First-principles data

formula & symmetry & method & result \\
\hline
Y$_{2}$NiSn$_{6}$ & Cmmm, No. 65 & DFT (r2SCAN) & cell volume per atom 24.2 A^3/atom \\
YPoI & Pmmn, No. 59 & r2SCAN+rVV10 shifted to the HSE06 gap & refractive index n along [100] at λ = 589 nm 2.96; refractive index n along [010] at λ = 589 nm 3.30; refractive index along the c axis at 589 nm 2.67 \\
Pd$_{9}$Sn$_{2}$Te & P4/mmm, No. 123 & DFT (r2SCAN) & L* (CIELAB colour) 84; a* (CIELAB colour) 0.00; b* value 1; C* 1 \\
YbTl & Pm$\bar{3}$m, No. 221 & DFT (r2SCAN) & bulk modulus K 46 GPa \\
Fe$_{3}$Se$_{4}$ & I4$_{1}$, No. 80 & DFT (r2SCAN) & energy separation to the next valence band of the same spin 0.09 eV \\
Fe3Sb(PO4)4 & Pm & r2SCAN+U & B/G 1.17; longitudinal sound velocity v$_{L}$ 5.08 km s⁻¹; transverse wave speed c$_{T}$ 3.21 km s⁻¹; mean sound speed 3.54 km s⁻¹; Θ$_{D}$ 459 K; minimum lattice contribution to the thermal conductivity 1.2 W/(m·K) \\
Y$_{3}$Mg$_{3}$RhAu$_{2}$ & P$\bar{6}$2m, No. 189 & DFT (r2SCAN) & L* (CIELAB colour) 81; a* (CIELAB colour) 0.00; b* value 8; C* 8 \\
Pt$_{4}$GaSn & P4/mmm, No. 123 & DFT (r2SCAN) & interband part of Im ε(ω) at a photon energy of 0.5 eV 22; interband part of Im ε(ω) at a photon energy of 0.75 eV 13; interband part of Im ε(ω) at a photon energy of 1 eV 13; interband part of Im ε(ω) at a photon energy of 1.25 eV 14; interband part of Im ε(ω) at a photon energy of 1.5 eV 14; interband part of Im ε(ω) at a photon energy of 2 eV 13 \\